Ca₅Pd₂Ga [I4/mcm] by DFT (r2SCAN) -> per-atom electron population of the occupied Pd(4d) states 9.7, palladium 4d band centre (filled states only, Fermi level at zero) -2.98 eV, per-atom electron population of the occupied Ga(4s) states 1.7, gallium 4s band centre (filled states only, Fermi level at zero) -5.69 eV, per-atom electron population of the occupied Ga(4p) states 3.6, gallium 4p band centre (filled states only, Fermi level at zero) -0.99 eV
MnFe3 [I4/mmm] by DFT (r2SCAN) -> Mn-3d N(E_F) per eV per Mn atom 0.57, Fe-3d N(E_F) per eV per Fe atom 0.53
RbPbScF₆ [Imma] by r2SCAN shifted to the HSE06 gap+SOC -> refractive index at 589 nm for light polarized along a 1.57, refractive index at 589 nm for light polarized along b 1.62, refractive index at 589 nm for light polarized along c 1.60
Y4RuSe2 [Cmcm] by r2SCAN+rVV10 -> NN Y–Ru separation 2.74 Å, NN Y–Se separation 2.82 Å
YPtZn₃ [Cmcm] by DFT (r2SCAN) -> imaginary part of the interband dielectric function at 0.5 eV 110, imaginary part of the interband dielectric function at 0.75 eV 49, imaginary part of the interband dielectric function at 1 eV 29, imaginary part of the interband dielectric function at 1.25 eV 22, imaginary part of the interband dielectric function at 1.5 eV 17, imaginary part of the interband dielectric function at 2 eV 9.5
La₂Ag₃Ga₄Al [P4̄m2] by DFT (r2SCAN) -> Al quadrupolar coupling constant C_Q (absolute value) 5.23 MHz, highest ν_NQR(Al) 1.57 MHz
MgAgZn [Immm] by DFT (r2SCAN) -> D(E_F) 0.28 per eV per atom
K₃NpS₄ [P2/c] by r2SCAN+rVV10 -> electron m* (∥ c) 2.0 mₑ, electron mass parallel to the b-axis 11 mₑ
ZrFe₂Pd₈ [C2/m] by DFT (r2SCAN) -> magnetization M 0.69 Bohr magnetons per atom
Hf₂ZrTiN [P4/mmm] by DFT (r2SCAN) -> V/N 17.8 Å³/atom
LiIrIn₂ [Fm3̄m] by DFT (r2SCAN) (remark: metallic, and in good metals electrons carry most of the heat) -> κ_el at 300 K from the Wiedemann–Franz relation 79 W/m·K, bulk/shear modulus ratio 2.77, longitudinal sound velocity v_L 4.08 km/s, shear sound velocity 2.02 km/s, average sound speed v_avg 2.26 km/s, Debye temp. 262 K, minimum lattice thermal conductivity κ_min 0.68 W/m·K
AgScSeS [R3m] by r2SCAN shifted to the HSE06 gap -> calculated absorption onset energy minus bandgap 0.82 eV, photon energy hν at the 10 per micron onset of direct absorption 2.96 eV, α_dir(589 nm) 0.00 per μm, η_max of an ideal 0.5 μm thick solar cell (direct transitions only) 5.0 %
TcH2Br6 [C2/c] by r2SCAN+rVV10 -> hole effective mass along [101̄] 12 mₑ, hole effective mass along b 23 mₑ, hole effective mass m_h* at 25° from the (001) normal 31 mₑ
Hf2Be17 [R-3m] by DFT (r2SCAN) -> D(E_F) 0.16 per eV per atom
PdAlSi [F4̄3m] by DFT (r2SCAN) -> Pd-4d N(E_F) per eV per Pd atom 0.13, Al-3p N(E_F) per eV per Al atom 0.23, Si-3p N(E_F) per eV per Si atom 0.45
La₂ScIr₄Ge₃ [P4̄m2] by DFT (r2SCAN) -> unscreened Drude plasma frequency ħω_p 3.34 eV, smallest principal Drude plasma energy ħω_p 3.01 eV, lowest plasmon energy 15.22 eV, solar-weighted absorptance of an optically thick sample 51 %, visible light transmission (VLT) through a 10 nm film 28 %, energy width ΔE of the hyperbolic window 0.00 eV
Zn₂Te₃O₇(TeO₃) [Pnma] by DFT (r2SCAN) -> conduction-band effective mass 1.60 mₑ
LaCuO₃ [Pm3̄m] by DFT (r2SCAN) -> C11 369 GPa, C12 106 GPa, C44 97.2 GPa
K₂NaCo(CN)₆ [P2₁/c] by DFT (r2SCAN) -> bulk modulus B_0 21 GPa
europium aluminum borate [C2] by DFT (r2SCAN) -> VB1–VB2 splitting in the spin channel of the VBM 0.22 eV, absolute VBM↑–VBM↓ separation 0.12 eV
NaCa2LaSe4 [P2/m] by r2SCAN+rVV10 -> per-atom electron population of the occupied La(5d) states 1.8, per-atom electron population of the occupied La(4f) states 0.2, mean energy of the filled lanthanum 4f states measured from the valence band edge -1.11 eV, per-atom electron population of the occupied Se(4p) states 5.1, mean energy of the filled selenium 4p states measured from the valence band edge -1.50 eV
K₂PuAl₂Sb₄ [C2/m] by r2SCAN+rVV10 -> mean Bader charge on potassium atoms 0.78 e, mean Bader charge on plutonium atoms 1.38 e, mean Bader charge on aluminum atoms 1.63 e, mean Bader charge on antimony atoms -1.55 e
SrCPH₆I₃ [Pm] by hybrid DFT (HSE06) -> calculated electronic band gap 4.66 eV
LiBa₃TcO₆ [C2/c] by hybrid DFT (HSE06) -> calculated electronic band gap 1.46 eV